Calculated properties

PBE gives orthorhombic C₂Li₃Sn (Imm2, No. 44) (at p = 2 GPa) (remark: doubtful: the gap is so narrow that the bands may be crossed or inverted) a calculated VBM–CBM gap of 0.0 eV.

LDA gives trigonal GST (-0.8% (0001) biaxial strain) a mean atomic volume of 29 Å^3/atom.